DFT results

InGaZnO4 (amorphous, 6.9 surface OH per nm²), surface Ga atom (bonded to 4 O, and to N of the adsorbate; 2.3 Å below the adsorbate-free surface's top heavy atom) beside intact adsorbed NH3, surface concentration Γ = 0.86 nm⁻² by HSE06 ΔSCF on r²SCAN+rVV10 geometries (remark: its lab check passed, but had no case like this; one small patch, and a learned potential made the glass; the surface is metastable, as it has a lower form) -> XPS chemical shift of Ga 2p3/2 from the substrate component 0.54 eV
GaN(10-10), with one OH on each top Ga and one H on each top N, surface Ga atom (bonded to O and 3 N; 1.7 Å below the surface's top heavy atom; one of 6 alike) by PBEsol ΔSCF on r²SCAN+rVV10 geometries (remark: its lab check passed, but had no case like this) -> XPS chemical shift of Ga 2p3/2 from the substrate component 0.12 eV
fluorinated β-Ga2O3(010), with 2.9 terminal F and 8.7 bridging F per nm², surface Ga atom (bonded to 2 O and 3 F; 1.2 Å below the surface's top heavy atom; one of 4 alike) by HSE06 ΔSCF on r²SCAN+rVV10 geometries (remark: its lab check passed, but had no case like this; the surface is metastable, as it has a lower form) -> XPS chemical shift of Ga 2p3/2 from the substrate component 1.05 eV
bare GaAs(110) surface, surface Ga atom (bonded to 3 As, and to C of the adsorbate; 0.1 Å below the adsorbate-free surface's top heavy atom) beside reacted InMe3 (split into C2H6In (on As) and CH3 (on Ga)), surface concentration Γ = 0.74 nm⁻² by HSE06 ΔSCF on r²SCAN+rVV10 geometries (remark: its lab check passed, but had no case like this; other products may be lower) -> XPS chemical shift of Ga 2p3/2 from the substrate component -0.43 eV